1. rhombohedral Hf5In2N3 [R-3m, No. 166]: PBEsol density of states within about 0.2 eV of the Fermi level 0.369 states/eV per atom
2. tetragonal ScRuZn5 [P4/mmm, No. 123], (001)-plane biaxial strain: +2.4%: PBEsol density of states within about 0.2 eV of the Fermi level 0.613 states/eV per atom, energy relative to the unstrained cell 3.409 meV/atom, mean in-plane stress, positive in tension 1.431 GPa
3. monoclinic CrRu2Rh6 [C2/m, No. 12]: MS-PBEl density of states within about 0.2 eV of the Fermi level 1.057 states/eV per atom
4. orthorhombic TaV4Mo [Cmmm, No. 65]: TM density of states within about 0.2 eV of the Fermi level 1.286 states/eV per atom
5. tetragonal Sr3ScPt4 [P4/mmm, No. 123]: HSE06 (remark: doubtful) density of states within about 0.2 eV of the Fermi level 0.313 states/eV per atom
6. cubic TaIr [Pm-3m, No. 221]: OFR2 density of states within about 0.2 eV of the Fermi level 1.270 states/eV per atom, mean Fermi velocity 4.887 10⁵ m/s
7. trigonal Hf3S4Te2 [P3m1, No. 156]: r2SCAN density of states within about 0.2 eV of the Fermi level 0.190 states/eV per atom
8. tetragonal Au4CuSn4 [I-42m, No. 121]: r2SCAN density of states within about 0.2 eV of the Fermi level 0.429 states/eV per atom
9. tetragonal CaAgPb2 [P4/nmm, No. 129]: SOGGA (remark: doubtful) density of states within about 0.2 eV of the Fermi level 0.541 states/eV per atom
10. monoclinic LiScTaCoCu2Al3 [Pm, No. 6], (001)-plane biaxial strain: +0.8%: r2SCAN density of states within about 0.2 eV of the Fermi level 0.648 states/eV per atom, energy relative to the unstrained cell 0.863 meV/atom, mean in-plane stress, positive in tension 1.094 GPa
11. tetragonal TmMn2Ge2 [I4/mmm, No. 139], (110)-plane biaxial strain: -3%: PBEsol (remark: doubtful) density of states within about 0.2 eV of the Fermi level 2.325 states/eV per atom
12. monoclinic Ti3Co3NiPtAl2 [Cm, No. 8], uniaxially strained by -3.6% along [010], zero transverse strain: PBEsol density of states within about 0.2 eV of the Fermi level 0.748 states/eV per atom, spin polarisation near the Fermi level 5.71 %, largest spin moment on one atom 0.572 μB, energy relative to the unstrained cell 17.42 meV/atom, uniaxial stress, positive in tension -11.80 GPa
13. tetragonal Ti4N5 [I4/m, No. 87]: LAK density of states within about 0.2 eV of the Fermi level 0.229 states/eV per atom
14. orthorhombic PuGe [Pnma, No. 62]: PBEsol density of states within about 0.2 eV of the Fermi level 2.939 states/eV per atom, spin polarisation near the Fermi level 86.97 %, largest spin moment on one atom 5.019 μB
15. orthorhombic CoNiCu6 [Cmmm, No. 65]: HSE06 density of states within about 0.2 eV of the Fermi level 0.237 states/eV per atom, spin polarisation near the Fermi level -2.88 %, largest spin moment on one atom 2.195 μB
16. Zr6Ge2N [P-31m], -2% biaxial strain in the (11-20) plane: r2SCAN density of states within about 0.2 eV of the Fermi level 0.645 states/eV per atom, energy relative to the unstrained cell 7.230 meV/atom, mean in-plane stress, positive in tension -3.023 GPa